Task: estimate the r2SCAN result for Sn3Gd8O8(20-5) in C2/m (terminated by 2 O over O).
Answer: Gd magnetic moment (topmost sites, within atomic spheres) 6.84 μ_B

Q: What does r2SCAN+U give for Dy2CoS2O14Te2(001) in P-1 (terminated by Dy over O) (remark: 4f moments left out)?
A: The Co magnetic moment (topmost sites, within atomic spheres) is 2.53 μ_B.

Task: estimate the r2SCAN+rVV10 result for VS3(102) in P21/m (terminated by half a layer of S over S, V, S, S, half a layer of S and S).
Answer: V magnetic moment (topmost sites, within atomic spheres) 1.04 μ_B

Q: What does r2SCAN give for IrGd2O6(001) in P212121 (terminated by O over O, O and Ir)?
A: The Ir magnetic moment (topmost sites, within atomic spheres) is 0.27 μ_B and the Gd magnetic moment (topmost sites, within atomic spheres) is 6.74 μ_B.